Calculated properties

With r2SCAN+rVV10, we obtain for a proton sitting on O at the 180° domain wall parallel to (010) in the polar orthorhombic Pca2₁ phase of ZrO2 (with the tetragonal pattern kept and the polar layers in register, charge +1, defect at (0.25, 0.75, 0.25) of the non-polar parent's cell, 3-fold O site, one defect per 54 Å² of wall, wall moving with oxygen staying in its cation tetrahedron) (remark: not checked against measurements) an energy barrier for moving the defect-free domain wall over the same wall area of 0.096 eV.

With HSE06 on r2SCAN+rVV10 geometries, we obtain for La(Hf) substitutional point defect at the 180° domain wall with (010) wall plane in FE orthorhombic Pca2_1 HfO2 (with the tetragonal pattern reversed and the polar layers in register, which is locally Pbca, charge -1, defect at (0, 0, 0) of the non-polar parent's cell, one defect per 53 Å² of wall, wall moving with oxygen crossing the cation plane) (remark: not checked against measurements) an energy barrier for moving the defect-free domain wall over the same wall area of 0.930 eV.

With r2SCAN on r2SCAN+rVV10 geometries, we obtain for V_O at the 180° (010) domain wall in orthorhombic Pca2_1 HfO2 (with the tetragonal pattern kept and the polar layers in register, at -1% biaxial strain across the polar axis, charge +2, defect at (0.25, 0.75, 0.25) of the non-polar parent's cell, 3-fold O site, one defect per 53 Å² of wall, wall moving with oxygen staying in its cation tetrahedron) (remark: not checked against measurements) an energy barrier for moving the defect-free domain wall over the same wall area of 0.235 eV.

With r2SCAN+rVV10, we obtain for La_Hf–V_O complex at the 180° (010) domain wall in orthorhombic Pca2_1 Hf0.5Zr0.5O2 (with the tetragonal pattern kept and the polar layers in register, cations ordered in planes that alternate along c, charge +1, defect at (0, 0, 0) and (0.25, -0.25, -0.25) of the non-polar parent's cell, 3-fold O site, one defect per 53 Å² of wall, wall moving with oxygen staying in its cation tetrahedron) (remark: not checked against measurements) an energy barrier for moving the defect-free domain wall over the same wall area of 0.141 eV.

Calculations on Si replacing Zn at the 180° (21-30) DW in wurtzite-phase ZnO (an IDB* with a kink every 2½ cells, whose step moves those kinks, charge +2, one defect per 89 Å² of wall) with r2SCAN on r2SCAN+rVV10 geometries (remark: not checked against measurements) yield an energy barrier for moving the defect-free domain wall over the same wall area of 0.486 eV.

Calculations on V_O at the 180° (110) domain wall in orthorhombic Pca2_1 Hf0.5Zr0.5O2 (with the tetragonal pattern reversed and the polar layers in register, cations ordered in planes that alternate along c, charge +2, defect at (0.25, 0.75, 0.25) of the non-polar parent's cell, 3-fold O site, one defect per 74 Å² of wall, wall moving with oxygen crossing the cation plane) with r2SCAN on r2SCAN+rVV10 geometries (remark: not checked against measurements; depends on the cell's width) yield an energy barrier for moving the defect-free domain wall over the same wall area of 0.262 eV.

With r2SCAN on r2SCAN+rVV10 geometries, we obtain for O replacing N at the 180° (21-30) DW in wurtzite-phase AlN (an IDB* with a kink every 2½ cells, whose step moves those kinks, at +4% biaxial strain across the polar axis, charge +1, one defect per 83 Å² of wall) (remark: not checked against measurements) an energy barrier for moving the defect-free domain wall over the same wall area of 0.678 eV.

Calculations on Gd_Hf–V_O complex at the 180° (010) domain wall in orthorhombic Pca2_1 HfO2 (with the tetragonal pattern kept and the polar layers in register, charge +1, defect at (0, 0, 0) and (0.25, -0.25, 0.25) of the non-polar parent's cell, 3-fold O site, one defect per 53 Å² of wall, wall moving with oxygen staying in its cation tetrahedron) with PBEsol on r2SCAN+rVV10 geometries (remark: not checked against measurements) yield an energy barrier for moving the defect-free domain wall over the same wall area of 0.234 eV.

With LDA on r2SCAN+rVV10 geometries, we obtain for an Al-site vacancy defect within a 180° ferroelectric domain wall lying in the (10-10) plane of wurtzite AlN (the zigzag inversion boundary IDB*, charge -3, one defect per 93 Å² of wall, wall moving held flat) (remark: not checked against measurements) an energy barrier for moving the defect-free domain wall over the same wall area of 2.976 eV.

Calculations on Ta(Hf) substitutional point defect at the 180° domain wall with (100) wall plane in FE orthorhombic Pca2_1 HfO2 (with the tetragonal pattern kept and the polar layers in register, charge +1, defect at (0, 0, 0) of the non-polar parent's cell, one defect per 51 Å² of wall, wall moving with oxygen staying in its cation tetrahedron) with HSE06 on r2SCAN+rVV10 geometries (remark: not checked against measurements; depends on the cell's width) yield an energy barrier for moving the defect-free domain wall over the same wall area of 0.337 eV.

Calculations on a proton bound to O at the 180° domain wall on (11-20) in wurtzite ZnO (the armchair inversion boundary, charge +1, one defect per 116 Å² of wall, wall moving held flat) with LDA on r2SCAN+rVV10 geometries (remark: not checked against measurements) yield an energy barrier for moving the defect-free domain wall over the same wall area of 1.039 eV.

With r2SCAN+rVV10, we obtain for a vacancy of O at the head-to-tail 90° domain wall on (101) in tetragonal PbTiO3 (charge +2, defect at (0.5, 0.5, 0) of the non-polar parent's cell, one defect per 89 Å² of wall) (remark: not checked against measurements; a lower bound) an energy barrier for moving the defect-free domain wall over the same wall area of 0.043 eV.

With HSE06 on r2SCAN+rVV10 geometries, we obtain for Er(Hf) substitutional point defect at the 180° domain wall with (010) wall plane in FE orthorhombic Pca2_1 Hf0.5Zr0.5O2 (with the tetragonal pattern reversed and the polar layers in register, which is locally Pbca, cations ordered in planes that alternate along c, charge -1, defect at (0, 0, 0) of the non-polar parent's cell, one defect per 53 Å² of wall, wall moving with oxygen crossing the cation plane) (remark: not checked against measurements) an energy barrier for moving the defect-free domain wall over the same wall area of 0.849 eV.

Calculations on a substitutional Si atom occupying the Hf site at the (011) wall between head-to-tail 90° domains in polar orthorhombic HfO2 (Pca21) (a twin that exchanges b and c, by the operation (a,c,b), charge 0, defect at (0.5, 0.5, 0) of the non-polar parent's cell, one defect per 74 Å² of wall, wall moving with oxygen staying in its cation tetrahedron) with PBEsol on r2SCAN+rVV10 geometries (remark: not checked against measurements) yield an energy barrier for moving the defect-free domain wall over the same wall area of 0.079 eV.

With r2SCAN+rVV10, we obtain for Sc substituting for Al paired with O substituting for N at the 180° domain wall on (21-30) in wurtzite AlN (an IDB* with a kink every 2½ cells, whose step moves those kinks, charge +1, defect at (0.333, 0.667, 0) and (0.667, 0.333, 0) of the non-polar parent's cell, one defect per 82 Å² of wall) (remark: not checked against measurements) an energy barrier for moving the defect-free domain wall over the same wall area of 1.025 eV.

With LDA on r2SCAN+rVV10 geometries, we obtain for Ta replacing Ga at the 180° (10-10) DW in wurtzite-phase GaN (the zigzag inversion boundary IDB*, charge +2, one defect per 99 Å² of wall, wall moving held flat) (remark: not checked against measurements) an energy barrier for moving the defect-free domain wall over the same wall area of 3.459 eV.